Computed values

tetragonal Ru₂Ir₉Co in P4/mmm, No. 123 | r²SCAN | density of states within about 0.4 eV of the Fermi level 0.875 states/eV per atom | spin polarisation near the Fermi level -2.58 %
Mo3VS6Se2 in P3m1, neutral O interstitial, 36-atom cell | r2SCAN+D3(BJ) (remark: doubtful: the cells may differ in a second way, such as a distortion that only some of them made, so their differences needn't come from the stated change) | largest shift of a host atom 1.714 Å
galena (lead(II) sulfide) in Fm3̄m, No. 225, Ir(Pb), with 12.5% iridium | r²SCAN | lattice constant a 5.865 Å | mean distance from the doped site to its 6 nearest neighbours 2.547 Å | change in volume per atom -5.408 %
rhombohedral LuTlS₂(112̄0) surface in R3̄m, No. 166, 3.9 Å thick film | CHGNet 0.3.0 (machine-learned potential) | surface energy 0.38 J/m²
L12 Ni₃Fe(311) surface in Pm3̄m, No. 221, 4.2 Å thick film | r²SCAN | work function 4.60 eV
LaNiAgSi2 in P4/nmm, (100) surface, 6.3 Å film | HISS (remark: doubtful) | density of states within about 0.2 eV of the Fermi level 0.448 states/eV per atom
Ge2SeTe in Pmc21, sheet, 3 layers | SCAN (remark: doubtful: the cells may differ in a second way, such as a distortion that only some of them made, so their differences needn't come from the stated change) | electron affinity 4.02 eV
PtS₂ (platinum(IV) sulfide), sheet | GGA-PBEsol | ionization energy 6.35 eV
Sc2CoAs in Amm2 | r²SCAN | formation energy -0.84 eV per atom
orthorhombic Hf₂ZrCoCu₂Al₃(110) surface in Amm2, No. 38, 7.5 Å thick film | SOGGA | density of states within about 0.2 eV of the Fermi level 0.935 states/eV per atom
RbNaPb2As2 in P3m1, (11-20) surface, 8.5 Å film | HISS | calculated smallest direct gap 0.805 eV
stannite CuZn2InS4 in I-42m, Ga substituting for Zn, 1 in 8 | HSE | calculated widest gap near the Fermi level 1.723 eV | calculated gap between filled and empty levels 0.000 eV
WSi4C5 in R3m, P substituting for Si (site 4 of 4), 1 in 16 | GGA-PBEsol (remark: doubtful: the cells may differ in a second way, such as a distortion that only some of them made, so their differences needn't come from the stated change) | density of states within about 0.4 eV of the Fermi level 0.228 states/eV per atom
pyrite-type platinum pernitride, Te(Pt), 1/8 substitution | r²SCAN | lattice constant a 4.898 Å | mean distance from the doped site to its 6 nearest neighbours 2.244 Å | change in volume per atom 4.887 %
TiAl2 in Cmmm, Sb substituting for Ti, 1 in 12 | GGA-PBEsol | density of states within about 0.4 eV of the Fermi level 0.510 states/eV per atom
trigonal In₂Ga₅AlP₈ in P3m1, No. 156, Va(P)[0] (site 6 of 8), 48-atom supercell | GGA-PBEsol (remark: doubtful) | net spin moment of the cell 0.429 μB | largest spin moment on one atom 0.031 μB
monoclinic CdZn₅S₅Se in Cm, No. 8, Va(S)[0] (site 2 of 5), 36-atom supercell, referenced to the pure elements | PET-OMat-S+D3(BJ) (machine-learned potential) | formation energy 3.63 eV
orthorhombic Sr₄Pd₂LiCuAs₄ in Imm2, No. 44 | PET-OMat-S (machine-learned potential) | shear modulus (Hill average) 27.82 GPa | Young's modulus (Hill average) 71.15 GPa | highest zone-centre vibration of the computed cell 410.6 cm⁻¹ | energy of mixing from Sr2PdCuAs2 and Sr2PdLiAs2 in the P-6m2 structure 0.254 meV/atom | Poisson's ratio (Hill average) 0.279 | longitudinal speed of sound in a polycrystal 4.090 km/s
tetragonal Sc₄TiAs₅ in I4/m, No. 87 | DFT-LDA | density of states within about 0.4 eV of the Fermi level 0.366 states/eV per atom
NaPoSe2 in I41/amd, (101) surface, 10.7 Å film | r2SCAN+D3(BJ)+SOC (remark: doubtful: it includes the strain energy of another functional's geometry) | surface energy 0.40 J/m²
tetragonal Ir₂CuO₆ in P4₂/mnm, No. 136 | vdW-DF-cx (remark: doubtful: it includes the strain energy of another functional's geometry) | formation energy -0.89 eV per atom
tetragonal NbW₈(100) surface in I4/mmm, No. 139, 9.5 Å thick film | HSE12 | work function 4.34 eV
orthorhombic MoW₃Pt₄ in Fmm2, No. 42 | BLYP | density of states within about 0.4 eV of the Fermi level 0.640 states/eV per atom
tetragonal MnGe₂(101) surface in I4/mcm, No. 140, 13.2 Å thick film | GGA-PBEsol | surface energy 1.29 J/m²